| compound | space group | functional | Be K-edge XANES first-peak cross section (BSE) [Mb] |
|---|---|---|---|
| BeCH₄Br₂ | Ama2, No. 40 | the Bethe-Salpeter equation for an X-ray absorption spectrum (on r2SCAN's bands) | 29.6 |